Calculated properties

r²SCAN run on L12 LaPd3 (Pm-3m) finished: mass density = 10.25 g/cm^3, E_compound − E_competing phases = -60 meV atom⁻¹, cohesive energy per atom = 4.88 eV per atom, density of states at the Fermi level = 0.23 per eV per atom
r²SCAN run on RbZr2Ir3Pt2Al2As2 (No. 164) finished: mass density = 10.46 g/cm^3, E_compound − E_competing phases = 74 meV atom⁻¹, cohesive energy per atom = 5.74 eV per atom, density of states at the Fermi level = 0.25 per eV per atom
r²SCAN+rVV10 run on Li2AgI3 (C2/m) finished: mass density = 5.11 g/cm^3, E_compound − E_competing phases = 17 meV atom⁻¹, cohesive energy per atom = 2.78 eV per atom
r²SCAN run on Zr5Ir3Au7 (No. 8) finished: mass density = 14.67 g/cm^3, E_compound − E_competing phases = 11 meV atom⁻¹, cohesive energy per atom = 5.63 eV per atom, density of states at the Fermi level = 0.32 per eV per atom
r²SCAN run on Ca6Cd2As2S5 (R-3m) finished: mass density = 3.63 g/cm^3, E_compound − E_competing phases = 36 meV atom⁻¹, cohesive energy per atom = 4.20 eV per atom
r²SCAN run on U3Zr2C5 (No. 12), spin-unpolarized finished: mass density = 11.10 g/cm^3, cohesive energy per atom = 7.13 eV per atom, density of states at the Fermi level = 0.75 per eV per atom
r²SCAN run on HfOs (No. 63) finished: mass density = 17.26 g/cm^3, cohesive energy per atom = 7.53 eV per atom, density of states at the Fermi level = 0.751 per eV per atom
HSE run on Ca3V12O29(BO3) (No. 1) finished: mass density = 3.20 g/cm^3
r²SCAN run on Li4Ca3Si2N6 (No. 12) finished: mass density = 2.86 g/cm^3, E_compound − E_competing phases = 8 meV atom⁻¹, cohesive energy per atom = 4.53 eV per atom
r²SCAN run on Sb2SiO5 (No. 4) finished: mass density = 4.00 g/cm^3, cohesive energy per atom = 4.95 eV per atom
r²SCAN run on K5Pt2H2S4O12ICl4 (No. 8) finished: mass density = 3.28 g/cm^3, E_compound − E_competing phases = 104 meV atom⁻¹, cohesive energy per atom = 3.85 eV per atom
r²SCAN run on Nb4MoC5 (No. 87) finished: mass density = 7.91 g/cm^3, E_compound − E_competing phases = 70 meV atom⁻¹, cohesive energy per atom = 7.42 eV per atom, density of states at the Fermi level = 0.39 per eV per atom